Computed values

gaseous Ti(OMe)4(SMe2)⁻, doublet, anion of: (dimethyl sulfide)tetramethoxotitanium
functional: ωB97X-D3(BJ)
highest net spin population on one methoxy moiety from Hirshfeld partitioning: 0.04
Hirshfeld spin population on the dimethyl sulfide ligand: 0.02